Computed values

With r2SCAN+rVV10, we obtain for the band of the symmetric Ru-C stretch of C bonded to O and Ru (one mode per cell) at the reacting site before the step O-Ru(C5H5)(CO)2* + H2O → O-Ru(OH)(CO)2* + CpH (earlier: RuCpEt(CO)2 binds at O-H and loses Et as C2H6) on α-cristobalite SiO2(101) surface with 4.9 single silanol groups per nm² (1.6 nm² surface cell) a mean length of the bonds involved in the stretch of 1.868 Å and an interatomic force constant along the bond axis, from the Cartesian Hessian of 12.2 eV/Å².